Simulation summary

We ran r²SCAN on L12 TiPd3 (211) in Pm-3m and found that its work function φ is 4.48 eV.